Relaxed structures from a DFT study of Cu on B's site in BAs (F-43m)

They can include metastable forms and reference structures, such as a clean host or a free molecule. Learned potentials proposed many of the starting structures, and made any amorphous part.

A periodic cell (As128B127Cu, charge -1, net moment 1 μB), relaxed in HSE06:
256
Lattice="-9.5425 9.5425 9.5425 9.5425 -9.5425 9.5425 9.5425 9.5425 -9.5425" pbc="T T T"
Cu 9.541 9.542 -9.542
B 4.767 4.767 -4.768
B 7.153 7.153 -4.774
As 3.575 3.575 -3.572
As 8.35 3.57 -3.572
As 13.113 3.583 -3.582
As 5.962 5.962 -3.578
As 10.731 5.967 -3.586
As 3.571 8.35 -3.572
As 8.35 8.35 -3.588
As 5.967 10.731 -3.586
As 3.583 13.113 -3.582
B 4.775 2.384 -2.381
B 9.541 2.382 -2.381
B 14.302 2.395 -2.387
B 2.384 4.775 -2.381
B 7.159 4.771 -2.385
B 11.921 4.779 -2.389
B 4.771 7.159 -2.385
B 9.541 7.16 -2.391
B 2.382 9.541 -2.381
B 7.159 9.541 -2.391
B 4.779 11.921 -2.389
B 2.395 14.302 -2.387
As 3.583 1.196 -1.187
As 8.35 1.192 -1.19
As 13.117 1.195 -1.193
As 1.195 3.583 -1.187
As 5.969 3.584 -1.191
As 10.733 3.581 -1.194
As 3.583 5.969 -1.191
As 8.352 5.968 -1.194
As 1.192 8.35 -1.19
As 5.968 8.352 -1.194
As 3.581 10.733 -1.194
As 1.195 13.117 -1.193
B 4.777 0 0
B 9.542 0 0
B 14.307 0 0
B 2.447 2.447 0.012
B 7.16 2.388 0.002
B 11.925 2.388 -0.001
B 0 4.777 0
B 4.801 4.801 0.003
B 9.542 4.775 0
B 2.388 7.159 0.001
B 7.168 7.168 0.001
B 0 9.542 0
B 4.775 9.542 0
B 2.388 11.925 -0.001
B 0 14.307 0
As 8.35 -1.192 1.191
As 5.967 1.195 1.193
As 10.734 1.192 1.191
As 15.502 1.195 1.187
As 1.312 1.31 1.241
As 3.621 3.621 1.192
As 8.351 3.581 1.194
As 13.116 3.584 1.191
As 1.195 5.967 1.193
As 5.982 5.982 1.195
As 10.733 5.968 1.195
As -1.192 8.35 1.191
As 3.581 8.351 1.194
As 8.354 8.355 1.196
As 1.192 10.734 1.191
As 5.968 10.733 1.195
As 3.583 13.116 1.191
As 1.195 15.501 1.188
B 9.541 -2.382 2.381
B 2.416 0.019 2.393
B 7.159 0.001 2.385
B 11.926 -0.001 2.385
B 16.669 -0.021 2.394
B 0.019 2.415 2.392
B 4.782 2.395 2.388
B 9.543 2.382 2.382
B 14.31 2.384 2.382
B 2.395 4.782 2.388
B 7.163 4.779 2.39
B 11.925 4.771 2.386
B 0.001 7.159 2.385
B 4.779 7.163 2.39
B 9.544 7.16 2.391
B -2.382 9.541 2.382
B 2.382 9.543 2.382
B 7.16 9.544 2.391
B -0.001 11.926 2.385
B 4.771 11.925 2.385
B 2.384 14.309 2.382
B -0.021 16.668 2.394
As 8.35 -3.571 3.572
As 13.113 -3.584 3.582
As 1.185 -1.186 3.552
As 5.966 -1.191 3.578
As 10.734 -1.193 3.578
As 15.483 -1.195 3.591
As -1.185 1.184 3.552
As 3.601 1.194 3.591
As 8.351 1.193 3.578
As 13.118 1.191 3.578
As 1.195 3.601 3.59
As 5.972 3.583 3.582
As 10.735 3.571 3.573
As -1.191 5.966 3.578
As 3.583 5.972 3.582
As 8.354 5.967 3.587
As -3.571 8.35 3.572
As 1.192 8.351 3.578
As 5.967 8.354 3.587
As -1.193 10.734 3.578
As 3.571 10.735 3.572
As -3.584 13.113 3.582
As 1.191 13.118 3.578
As -1.195 15.482 3.592
B 4.767 -4.767 4.768
B 9.538 -4.756 4.761
B 2.377 -2.378 4.757
B 7.157 -2.382 4.769
B 11.924 -2.386 4.774
B 0 0 4.759
B 4.786 0.004 4.781
B 9.542 0 4.771
B 14.298 -0.005 4.782
B -2.378 2.377 4.756
B 2.389 2.389 4.768
B 7.161 2.385 4.774
B 11.928 2.381 4.769
B -4.767 4.767 4.768
B 0.004 4.785 4.781
B 4.775 4.775 4.775
B 9.547 4.757 4.762
B -2.382 7.157 4.769
B 2.385 7.161 4.774
B 7.165 7.165 4.786
B -4.757 9.538 4.762
B 0 9.542 4.771
B 4.756 9.547 4.761
B -2.386 11.924 4.774
B 2.381 11.928 4.769
B -0.005 14.298 4.782
As 8.347 -5.941 5.951
As 5.959 -3.571 5.96
As 10.733 -3.576 5.965
As 3.575 -1.189 5.956
As 8.35 -1.192 5.965
As 1.192 1.192 5.955
As 5.971 1.192 5.971
As 10.735 1.191 5.965
As -1.189 3.575 5.956
As 3.58 3.58 5.965
As 8.351 3.576 5.965
As 10.737 5.941 5.953
As -3.571 5.959 5.96
As 1.192 5.971 5.97
As 5.967 5.967 5.971
As -5.941 8.348 5.952
As -1.192 8.349 5.965
As 3.576 8.351 5.965
As 8.357 8.358 5.991
As -3.576 10.733 5.965
As 1.191 10.735 5.965
As 5.94 10.737 5.952
B 9.522 -7.126 7.149
B -7.127 9.523 7.15
B 7.126 9.563 7.149
B 7.147 -4.76 7.155
B 4.763 -2.379 7.153
B 9.541 -2.384 7.158
B 2.382 0.001 7.152
B 7.16 0.001 7.161
B 0.001 2.382 7.152
B 4.771 2.383 7.157
B 9.543 2.383 7.158
B -2.379 4.763 7.153
B 2.383 4.771 7.157
B 7.158 4.767 7.161
B -4.76 7.147 7.155
B 9.562 7.128 7.151
B 0.001 7.16 7.161
B 4.767 7.158 7.161
B -2.384 9.541 7.158
B 2.383 9.543 7.158
As 8.232 -8.231 8.301
As 3.56 -3.56 8.348
As 8.347 -3.575 8.35
As 1.187 -1.188 8.347
As 5.961 -1.191 8.349
As -1.188 1.187 8.347
As 3.574 1.19 8.348
As -3.56 3.56 8.348
As 1.19 3.574 8.348
As -1.191 5.961 8.349
As -8.231 8.232 8.302
As -3.575 8.347 8.35
As 5.92 -5.921 8.351
As 8.35 1.192 8.352
As 5.958 3.573 8.352
As -5.921 5.921 8.351
As 3.573 5.958 8.352
As 8.346 5.959 8.356
As 5.959 8.347 8.356
As 1.192 8.35 8.352
B 7.094 -7.095 9.529
B 4.741 -4.741 9.539
B 2.374 -2.375 9.542
B 7.154 -2.383 9.541
B 0 0 9.543
B 4.767 0 9.543
B -2.375 2.374 9.542
B 2.374 2.374 9.543
B 7.154 2.383 9.544
B -4.742 4.741 9.54
B 4.741 4.741 9.546
B 0 4.767 9.543
B -7.095 7.095 9.53
B -2.383 7.154 9.541
B 2.382 7.154 9.544
B 7.094 7.094 9.556
As 8.346 -5.96 10.729
As 5.958 -3.574 10.734
As 3.574 -1.191 10.737
As 1.187 1.187 10.739
As 5.961 1.191 10.737
As -1.191 3.574 10.737
As 3.56 3.56 10.737
As 8.347 3.575 10.736
As 5.92 5.92 10.735
As -3.574 5.958 10.734
As 1.191 5.961 10.737
As -5.959 8.346 10.73
As 3.575 8.347 10.736
As 8.231 8.23 10.785
B 7.158 -4.768 11.924
B 4.771 -2.383 11.928
B 2.382 -0.002 11.934
B -0.002 2.382 11.934
B 4.763 2.379 11.932
B -2.383 4.771 11.928
B 2.379 4.763 11.932
B 7.147 4.76 11.93
B 4.76 7.147 11.93
B -4.767 7.158 11.924
As 5.967 -5.967 13.114
As 3.58 -3.58 13.121
As 1.192 -1.193 13.131
As -1.193 1.192 13.131
As 3.575 1.188 13.129
As -3.58 3.58 13.121
As 1.188 3.575 13.129
As -5.967 5.967 13.114
B 2.389 -2.39 14.317
B 0 0 14.327
B -2.39 2.389 14.317
B 2.377 2.377 14.329
As 1.185 1.185 15.533

A periodic cell (As128B127Cu, charge -2), relaxed in HSE06:
256
Lattice="-9.5425 9.5425 9.5425 9.5425 -9.5425 9.5425 9.5425 9.5425 -9.5425" pbc="T T T"
As 8.264 8.264 -8.264
B 9.512 7.123 -7.123
B 7.123 9.512 -7.123
As 8.35 5.937 -5.937
As 5.937 8.351 -5.937
B 4.765 4.765 -4.766
B 9.534 4.75 -4.75
B 7.15 7.15 -4.765
B 4.75 9.535 -4.75
As 3.572 3.572 -3.572
As 8.349 3.565 -3.566
As 13.115 3.582 -3.582
As 5.96 5.96 -3.573
As 10.731 5.964 -3.58
As 3.565 8.349 -3.566
As 8.348 8.349 -3.582
As 5.964 10.731 -3.58
As 3.582 13.115 -3.582
B 4.765 2.378 -2.378
B 9.54 2.378 -2.378
B 14.307 2.392 -2.392
B 2.377 4.765 -2.378
B 7.155 4.766 -2.381
B 11.923 4.776 -2.387
B 4.766 7.155 -2.381
B 9.54 7.157 -2.387
B 2.377 9.541 -2.378
B 7.157 9.54 -2.387
B 4.776 11.923 -2.387
B 2.392 14.307 -2.392
As 3.565 1.187 -1.187
As 8.348 1.189 -1.189
As 13.124 1.193 -1.194
As 1.187 3.565 -1.187
As 5.962 3.578 -1.189
As 10.735 3.578 -1.193
As 3.578 5.962 -1.189
As 8.35 5.965 -1.193
As 1.189 8.348 -1.189
As 5.964 8.35 -1.193
As 3.577 10.735 -1.193
As 1.193 13.124 -1.194
Cu -0.001 0 0
B 4.768 0 0
B 9.542 0 0
B 14.317 0 0
B 2.419 2.419 0.03
B 7.155 2.385 0.002
B 11.929 2.385 -0.002
B 0 4.768 0
B 4.792 4.792 0.008
B 9.542 4.771 0
B 2.385 7.156 0.002
B 7.164 7.164 0.002
B 0 9.542 0
B 4.771 9.542 0
B 2.385 11.929 -0.002
B 0 14.317 0
As 3.565 -1.187 1.187
As 8.348 -1.189 1.189
As 13.124 -1.194 1.194
As 5.96 1.193 1.194
As 10.736 1.189 1.189
As 15.52 1.187 1.187
As -1.188 3.565 1.187
As 3.605 3.605 1.192
As 8.35 3.578 1.193
As 13.123 3.578 1.189
As 1.193 5.96 1.194
As 5.977 5.977 1.193
As 10.735 5.965 1.193
As -1.19 8.348 1.189
As 3.577 8.35 1.193
As 8.353 8.353 1.194
As 1.189 10.736 1.189
As 5.964 10.735 1.193
As -1.194 13.124 1.194
As 3.578 13.123 1.189
As 1.187 15.52 1.187
As 1.278 1.278 1.279
B 4.765 -2.378 2.378
B 9.54 -2.378 2.378
B 14.307 -2.393 2.392
B 2.419 0.03 2.419
B 7.155 0.002 2.385
B 11.929 -0.002 2.385
B 0.029 2.419 2.419
B 4.777 2.392 2.392
B 9.544 2.378 2.378
B 14.319 2.378 2.378
B -2.378 4.765 2.378
B 2.392 4.777 2.392
B 7.162 4.776 2.387
B 11.93 4.766 2.381
B 0.002 7.155 2.385
B 4.775 7.162 2.387
B 9.544 7.157 2.387
B -2.378 9.541 2.378
B 2.377 9.544 2.378
B 7.157 9.544 2.387
B -0.002 11.929 2.385
B 4.766 11.93 2.381
B -2.393 14.307 2.392
B 2.377 14.319 2.378
As 3.572 -3.573 3.572
As 8.349 -3.566 3.566
As 13.115 -3.583 3.582
As 1.187 -1.188 3.565
As 5.962 -1.189 3.578
As 10.735 -1.193 3.578
As -1.188 1.187 3.565
As 3.605 1.191 3.606
As 8.35 1.192 3.578
As 13.123 1.189 3.578
As -3.573 3.572 3.572
As 1.191 3.605 3.606
As 5.969 3.582 3.582
As 10.736 3.565 3.566
As -1.19 5.962 3.578
As 3.582 5.969 3.582
As 8.353 5.964 3.58
As -3.566 8.349 3.566
As 1.192 8.35 3.578
As 5.964 8.353 3.58
As -1.193 10.735 3.578
As 3.565 10.736 3.566
As -3.583 13.115 3.582
As 1.189 13.123 3.578
B 4.765 -4.766 4.766
B 9.534 -4.751 4.75
B 2.377 -2.378 4.766
B 7.155 -2.381 4.767
B 11.923 -2.388 4.776
B 0 0 4.768
B 4.792 0.007 4.792
B 9.542 0 4.771
B -2.378 2.378 4.766
B 2.392 2.392 4.778
B 7.161 2.387 4.776
B 11.929 2.38 4.767
B -4.766 4.765 4.766
B 0.007 4.792 4.792
B 4.777 4.777 4.777
B 9.55 4.75 4.75
B -2.381 7.155 4.767
B 2.387 7.162 4.776
B 7.164 7.164 4.777
B -4.751 9.535 4.75
B 0 9.542 4.771
B 4.75 9.55 4.75
B -2.388 11.923 4.776
B 2.38 11.93 4.767
As 8.35 -5.937 5.937
As 10.734 5.937 5.937
As -5.937 8.351 5.937
As 5.936 10.734 5.937
As 5.96 -3.573 5.96
As 10.731 -3.581 5.964
As 3.578 -1.189 5.962
As 8.35 -1.193 5.965
As 1.193 1.193 5.961
As 5.977 1.193 5.977
As 10.735 1.192 5.965
As -1.19 3.578 5.962
As 3.582 3.582 5.97
As 8.353 3.58 5.964
As -3.573 5.96 5.96
As 1.193 5.977 5.977
As 5.97 5.97 5.97
As -1.193 8.35 5.965
As 3.58 8.353 5.964
As 8.355 8.355 5.978
As -3.581 10.731 5.964
As 1.192 10.735 5.965
B 9.512 -7.123 7.123
B 9.572 7.123 7.123
B -7.124 9.512 7.123
B 7.123 9.572 7.123
B 7.15 -4.765 7.15
B 4.766 -2.381 7.155
B 9.54 -2.387 7.158
B 2.385 0.002 7.156
B 7.164 0.001 7.165
B 0.002 2.385 7.156
B 4.775 2.387 7.162
B 9.544 2.386 7.158
B -2.381 4.766 7.155
B 2.387 4.776 7.162
B 7.164 4.777 7.165
B -4.765 7.15 7.15
B 0.001 7.164 7.165
B 4.777 7.164 7.165
B -2.387 9.54 7.158
B 2.386 9.544 7.158
As 8.264 -8.264 8.264
As 3.565 -3.566 8.349
As 8.348 -3.582 8.349
As 1.189 -1.189 8.348
As 5.964 -1.193 8.35
As -1.19 1.189 8.348
As 3.577 1.192 8.35
As -3.566 3.565 8.349
As 1.192 3.577 8.35
As -1.193 5.965 8.35
As -8.265 8.264 8.264
As -3.582 8.349 8.349
As 5.936 -5.937 8.351
As 8.353 1.194 8.353
As 5.964 3.58 8.353
As -5.937 5.937 8.351
As 3.58 5.964 8.353
As 8.355 5.977 8.355
As 1.194 8.353 8.353
As 5.977 8.355 8.355
B 7.123 -7.123 9.513
B 4.75 -4.751 9.535
B 2.377 -2.378 9.541
B 7.157 -2.387 9.54
B 0 0 9.543
B 4.771 0 9.543
B -2.378 2.378 9.541
B 2.377 2.378 9.544
B 7.157 2.386 9.545
B -4.751 4.75 9.535
B 0 4.771 9.542
B -7.124 7.123 9.513
B -2.387 7.157 9.54
B 2.386 7.157 9.545
B 4.75 4.75 9.55
B 7.123 7.123 9.572
As 5.964 -3.581 10.732
As 3.577 -1.193 10.735
As 1.189 1.189 10.737
As 5.964 1.192 10.735
As -1.193 3.578 10.735
As 3.565 3.565 10.736
As 5.936 5.936 10.734
As -3.581 5.964 10.732
As 1.192 5.965 10.735
B 4.775 -2.388 11.923
B 2.385 -0.002 11.929
B -0.003 2.385 11.929
B 4.766 2.38 11.93
B -2.388 4.776 11.923
B 2.38 4.766 11.93
As 3.582 -3.583 13.115
As 1.193 -1.194 13.124
As -1.194 1.193 13.124
As 3.578 1.189 13.123
As -3.583 3.582 13.115
As 1.189 3.578 13.123
B 2.392 -2.393 14.307
B 0 0 14.317
B -2.393 2.392 14.307
B 2.377 2.378 14.319
As 1.187 1.187 15.52

A periodic cell (As128B127Cu, net moment 2 μB), relaxed in DD-r2SCAN (10.7% exact exchange):
256
Lattice="-9.5469 9.5469 9.5469 9.5469 -9.5469 9.5469 9.5469 9.5469 -9.5469" pbc="T T T"
B 4.771 4.771 -4.771
B 7.155 7.155 -4.769
As 3.579 3.579 -3.577
As 8.353 3.572 -3.572
As 13.122 3.583 -3.583
As 5.964 5.964 -3.576
As 10.737 5.968 -3.584
As 3.571 8.353 -3.572
As 8.353 8.353 -3.584
As 5.968 10.738 -3.584
As 3.583 13.122 -3.583
B 4.778 2.389 -2.385
B 9.546 2.382 -2.382
B 14.314 2.388 -2.387
B 2.388 4.779 -2.386
B 7.163 4.773 -2.385
B 11.93 4.777 -2.388
B 4.773 7.163 -2.385
B 9.546 7.161 -2.389
B 2.382 9.547 -2.382
B 7.161 9.547 -2.389
B 4.776 11.931 -2.388
B 2.388 14.315 -2.387
As 3.588 1.202 -1.188
As 8.354 1.192 -1.191
As 13.123 1.193 -1.193
As 1.201 3.589 -1.188
As 5.972 3.586 -1.191
As 10.739 3.581 -1.194
As 3.585 5.973 -1.191
As 8.355 5.97 -1.194
As 1.191 8.354 -1.191
As 5.969 8.356 -1.194
As 3.581 10.739 -1.194
As 1.193 13.124 -1.193
B 4.778 0.003 0
B 9.546 0 0.001
B 7.162 2.388 0.001
B 11.931 2.388 0
B 2.453 2.454 0.015
B 0.002 4.779 0
B 4.803 4.804 0.002
B 9.547 4.775 0
B 2.388 7.163 0.001
B 7.17 7.171 0
B -0.001 9.547 0.001
B 4.775 9.548 0
B 2.387 11.932 0
Cu -0.001 0 0.07
As 3.582 -1.186 1.192
As 8.353 -1.193 1.193
As 13.122 -1.197 1.195
As 5.97 1.197 1.195
As 10.74 1.193 1.193
As 15.511 1.186 1.192
As -1.187 3.583 1.192
As 3.627 3.628 1.196
As 8.355 3.582 1.193
As 13.125 3.581 1.193
As 1.196 5.971 1.195
As 5.985 5.985 1.194
As 10.739 5.968 1.193
As -1.193 8.354 1.193
As 3.581 8.356 1.193
As 8.358 8.358 1.194
As 1.192 10.74 1.193
As 5.967 10.74 1.193
As 3.58 13.125 1.193
As 1.186 15.511 1.192
As 1.324 1.325 1.253
B 4.774 -2.385 2.385
B 9.547 -2.384 2.384
B 2.419 0.019 2.408
B 7.161 0.001 2.387
B 11.931 -0.001 2.387
B 16.673 -0.019 2.408
B 0.018 2.42 2.408
B 4.785 2.396 2.39
B 9.546 2.384 2.384
B 14.319 2.385 2.385
B -2.385 4.775 2.385
B 2.396 4.786 2.39
B 7.165 4.778 2.387
B 11.932 4.773 2.386
B 0 7.162 2.387
B 4.778 7.166 2.387
B 9.548 7.161 2.388
B -2.385 9.547 2.384
B 2.383 9.547 2.384
B 7.161 9.548 2.388
B -0.001 11.932 2.387
B 4.773 11.932 2.386
B 2.384 14.319 2.385
B -0.02 16.674 2.408
As 3.576 -3.576 3.575
As 8.352 -3.574 3.574
As 13.118 -3.585 3.584
As 1.184 -1.185 3.563
As 5.968 -1.191 3.581
As 10.739 -1.193 3.58
As 15.487 -1.2 3.6
As -1.186 1.185 3.563
As 3.605 1.2 3.6
As 8.354 1.193 3.58
As 13.125 1.191 3.581
As -3.577 3.576 3.575
As 1.2 3.606 3.6
As 5.975 3.585 3.584
As 10.74 3.574 3.575
As -1.192 5.968 3.581
As 3.585 5.976 3.584
As 8.356 5.967 3.581
As -3.574 8.353 3.575
As 1.192 8.355 3.58
As 5.967 8.356 3.581
As -1.194 10.739 3.58
As 3.573 10.741 3.575
As -3.586 13.118 3.584
As 1.191 13.125 3.581
As -1.201 15.488 3.6
B 4.771 -4.771 4.772
B 9.548 -4.761 4.763
B 2.38 -2.381 4.764
B 7.161 -2.385 4.772
B 11.929 -2.386 4.776
B -0.001 0 4.769
B 4.788 0.002 4.787
B 9.546 0 4.774
B 14.304 -0.002 4.787
B -2.381 2.381 4.764
B 2.391 2.391 4.778
B 7.163 2.386 4.776
B 11.932 2.385 4.772
B -4.772 4.771 4.772
B 0.002 4.789 4.787
B 4.775 4.776 4.776
B 9.545 4.761 4.764
B -2.385 7.161 4.772
B 2.385 7.164 4.776
B 7.16 7.161 4.775
B -4.762 9.548 4.764
B -0.001 9.547 4.774
B 4.761 9.546 4.764
B -2.387 11.93 4.776
B 2.384 11.933 4.772
B -0.003 14.304 4.787
As 8.351 -5.945 5.95
As -5.946 8.351 5.95
As 5.963 -3.575 5.964
As 10.739 -3.577 5.967
As 3.578 -1.191 5.963
As 8.353 -1.192 5.968
As 1.193 1.194 5.963
As 5.974 1.194 5.975
As 10.739 1.192 5.968
As -1.191 3.578 5.963
As 3.582 3.583 5.971
As 8.354 3.577 5.967
As 10.742 5.945 5.95
As -3.576 5.963 5.964
As 1.193 5.975 5.975
As 5.967 5.968 5.97
As -1.193 8.354 5.968
As 3.576 8.354 5.967
As 8.353 8.354 5.967
As -3.577 10.739 5.967
As 1.192 10.74 5.968
As 5.945 10.743 5.95
B 9.548 -7.135 7.144
B 9.544 7.135 7.144
B -7.136 9.549 7.144
B 7.135 9.545 7.144
B 7.158 -4.768 7.16
B 4.77 -2.384 7.159
B 9.546 -2.385 7.161
B 2.385 0 7.158
B 7.164 0 7.165
B -0.001 2.385 7.158
B 4.773 2.384 7.162
B 9.547 2.385 7.161
B -2.385 4.77 7.159
B 2.383 4.774 7.162
B 7.158 4.768 7.161
B -4.769 7.158 7.16
B -0.001 7.165 7.165
B 4.767 7.158 7.162
B -2.386 9.546 7.161
B 2.384 9.548 7.161
As 5.947 -5.948 8.35
As 3.573 -3.573 8.351
As 8.353 -3.577 8.354
As 1.191 -1.192 8.351
As 5.965 -1.192 8.353
As -1.192 1.192 8.351
As 3.577 1.191 8.353
As 8.355 1.193 8.356
As -3.574 3.573 8.351
As 1.19 3.577 8.353
As 5.961 3.574 8.356
As -5.948 5.948 8.35
As -1.193 5.966 8.353
As 3.574 5.961 8.356
As 8.344 5.958 8.359
As 5.958 8.345 8.359
As -3.578 8.353 8.354
As 1.192 8.355 8.356
B 7.139 -7.14 9.549
B 4.761 -4.761 9.549
B 2.382 -2.383 9.547
B 7.158 -2.385 9.547
B -0.001 0 9.547
B 4.771 -0.001 9.547
B -2.383 2.383 9.547
B 2.375 2.376 9.547
B 7.158 2.384 9.548
B 4.742 4.743 9.549
B -4.762 4.761 9.549
B -0.001 4.772 9.547
B 9.544 4.768 9.547
B -7.141 7.14 9.549
B -2.386 7.159 9.547
B 2.383 7.158 9.548
B 4.767 9.544 9.547
B 7.092 7.093 9.562
As 5.966 -3.578 10.74
As 3.578 -1.193 10.74
As 1.188 1.189 10.741
As 5.965 1.191 10.74
As -1.194 3.579 10.74
As 3.561 3.562 10.741
As 8.35 3.576 10.742
As 5.919 5.919 10.743
As -3.579 5.966 10.74
As 1.191 5.965 10.74
As 8.222 8.222 10.8
B 4.773 -2.385 11.933
B 2.385 -0.001 11.935
B -0.002 2.386 11.935
B 4.768 2.381 11.934
B -2.386 4.774 11.933
B 2.381 4.769 11.934
B 7.15 4.761 11.937
B 4.761 7.15 11.937
As 3.582 -3.582 13.125
As 1.193 -1.194 13.128
As -1.194 1.194 13.128
As 3.579 1.191 13.127
As -3.583 3.582 13.125
As 1.19 3.579 13.127
B 2.387 -2.388 14.32
B -0.001 0 14.322
B -2.388 2.388 14.32
B 2.386 2.386 14.322
As 1.193 1.193 15.514
As 1.28 -1.281 17.806
As -1.281 1.282 17.806
